First-principles data

According to r2SCAN meta-GGA, Y2CuAgSn in Amm2 (at 4 GPa) has a lowest optical phonon at the zone centre (negative if imaginary) of 79.27 cm⁻¹.

According to r2SCAN meta-GGA, monoclinic Pd2Mg3Ca2 in C2/m has a lowest optical phonon at the zone centre (negative if imaginary) of 75.88 cm⁻¹.

According to WC, cubic ZrAu3NaSe4 in P-43m has a lowest optical phonon at the zone centre (negative if imaginary) of 14.92 cm⁻¹.

At the HSE06 hybrid DFT level, BaSrZnMoO6 in F-43m shows a lowest optical phonon at the zone centre (negative if imaginary) of -70.64 cm⁻¹.

At the DFT (PBEsol) level, rhombohedral MoLi3O3F3 in R3 (at 3 GPa) shows a lowest optical phonon at the zone centre (negative if imaginary) of 166.8 cm⁻¹, a mean electronic relative permittivity of 3.074, a long-wavelength refractive index (mean over directions) of 1.753 and a birefringence (extraordinary less ordinary index) of -0.143.

At the HISS+SOC level, rhombohedral ZnSc2GeO6 in R3 shows a lowest optical phonon at the zone centre (negative if imaginary) of 96.98 cm⁻¹.

At the DFT (PBEsol) level, WC-type RuB (+2.4% isotropic strain within the (11-20) plane) shows a lowest optical phonon at the zone centre (negative if imaginary) of 507.6 cm⁻¹.

According to DFT (PBEsol), Ta2Ti3C2N3 in P-6m2 has a lowest optical phonon at the zone centre (negative if imaginary) of 44.71 cm⁻¹.

According to rVV10, trigonal Sn2ZrS3Se3 in P3m1 has a lowest optical phonon at the zone centre (negative if imaginary) of 22.08 cm⁻¹.

At the SevenNet-l3i5 (machine-learned potential) level, orthorhombic La2Mg in Cmcm (-1% isotropic strain within the (001) plane) shows a lowest optical phonon at the zone centre (negative if imaginary) of 21.25 cm⁻¹.

According to DFT (PBEsol), NiAg7 in Fm-3m has a lowest optical phonon at the zone centre (negative if imaginary) of 58.92 cm⁻¹, an electron-phonon coupling constant λ of 0.091 and an electrons' mean free path at 300 K of 44.47 nm.

At the PET-OMat-S (machine-learned potential) level, rhombohedral AlIn4N5 in R3m (-1.5% [1-100] uniaxial strain) shows a lowest optical phonon at the zone centre (negative if imaginary) of 54.28 cm⁻¹.

According to GAM, trigonal IrLiS2 in P-3m1 has a lowest optical phonon at the zone centre (negative if imaginary) of 133.1 cm⁻¹, a mean electronic relative permittivity of 10.05 and a long-wavelength refractive index (mean over directions) of 3.170.

According to r2SCAN meta-GGA, cubic PtLaSb in F-43m has a lowest optical phonon at the zone centre (negative if imaginary) of 79.42 cm⁻¹.

According to DFT (PBEsol), trigonal NbTi4ZrN6 in P3m1 has a lowest optical phonon at the zone centre (negative if imaginary) of 110.9 cm⁻¹.

At the DFT (PBEsol) level, trigonal Al9PtMoW in P312 shows a lowest optical phonon at the zone centre (negative if imaginary) of 86.69 cm⁻¹.

At the HSE06 hybrid DFT level, hexagonal YP2 in P6/mmm shows a lowest optical phonon at the zone centre (negative if imaginary) of -118.7 cm⁻¹.

According to PET-OMat-S (machine-learned potential), tetragonal Y8Si5C in I-4 (-1.2% isotropic strain within the (001) plane) has a lowest optical phonon at the zone centre (negative if imaginary) of -42.38 cm⁻¹.

At the SevenNet-l3i5 (machine-learned potential) level, Mg2GaSi in Amm2 (-2.25% uniaxial strain along [100], other dimensions held) shows a lowest optical phonon at the zone centre (negative if imaginary) of 91.25 cm⁻¹.

According to r2SCAN+D3(BJ), tetragonal Na2RbSbO4 in I-42m ((001)-plane biaxial strain: +3%, cell clamped out of plane) has a lowest optical phonon at the zone centre (negative if imaginary) of 97.81 cm⁻¹, a mean electronic relative permittivity of 2.680, a long-wavelength refractive index (mean over directions) of 1.637 and a birefringence (extraordinary less ordinary index) of 0.015.

According to r2SCAN meta-GGA, cubic VAlO4 in F-43m has a lowest optical phonon at the zone centre (negative if imaginary) of -25.13 cm⁻¹.

At the PET-OMAD-S (machine-learned potential) level, monoclinic Bi2In4Sr in C2/m shows a lowest optical phonon at the zone centre (negative if imaginary) of 28.96 cm⁻¹.

According to HISS, tetragonal Ru2YGe2 in I4/mmm has a lowest optical phonon at the zone centre (negative if imaginary) of 117.7 cm⁻¹.

At the SevenNet-l3i5 (machine-learned potential) level, cubic CuNbTaHf in F-43m shows a lowest optical phonon at the zone centre (negative if imaginary) of 81.58 cm⁻¹.

According to DFT-LDA, rhombohedral AlIn3As4 in R3m (+2.4% [11-20] uniaxial strain) has a lowest optical phonon at the zone centre (negative if imaginary) of 36.12 cm⁻¹.

At the r2SCAN meta-GGA level, Ir2InPb in P4/mmm shows a lowest optical phonon at the zone centre (negative if imaginary) of 58.89 cm⁻¹.

At the r2SCAN meta-GGA level, hexagonal GaInZn4O7 in P63/mmc (under uniaxial strain of +3% in the [1-100] direction, other dimensions fixed) shows a lowest optical phonon at the zone centre (negative if imaginary) of 27.40 cm⁻¹, a mean electronic relative permittivity of 4.220 and a long-wavelength refractive index (mean over directions) of 2.054.

According to r2SCAN meta-GGA, CdHg2Zn2Se5 in R3m (+3.6% biaxial strain in the (0001) plane) has a lowest optical phonon at the zone centre (negative if imaginary) of 18.45 cm⁻¹.

At the B3LYP level, tetragonal RbCl2F in P4/mmm shows a lowest optical phonon at the zone centre (negative if imaginary) of 57.45 cm⁻¹.

At the SevenNet-0 (machine-learned potential) level, trigonal Al8P4As3Sb in P3m1 (under uniaxial strain of -2.25% in the [11-20] direction, other dimensions fixed) shows a lowest optical phonon at the zone centre (negative if imaginary) of 30.95 cm⁻¹.

According to MACE-MPA-0 (machine-learned potential), Rb2KAu3Bi2 in R-3m (at 3 GPa) has a lowest optical phonon at the zone centre (negative if imaginary) of 25.43 cm⁻¹.

At the SevenNet-l3i5 (machine-learned potential) level, tetragonal ZrKCs2OF5 in I4mm shows a lowest optical phonon at the zone centre (negative if imaginary) of -33.63 cm⁻¹.